Simulation summary

PBE0@PBE gives a neutral O vacancy (VO) (site 2 of 4) in ordered Zr<sub>0.25</sub>Hf<sub>0.75</sub>O<sub>2</sub> (#10) (24-atom simulation cell) a calculated max. energy gap near E<sub>F</sub> of 3.318 eV and a calculated energy separation between the highest filled and lowest empty states of 2.641 eV.
DFT (r2SCAN) gives ordered ZnSe<sub>0.25</sub>Te<sub>0.375</sub>S<sub>0.375</sub> (#6) a Zn<sub>4</sub>SeTe<sub>3</sub>–Zn<sub>4</sub>SeS<sub>3</sub> mixing energy (R3m endmembers as reference) of 35.41 meV per atom.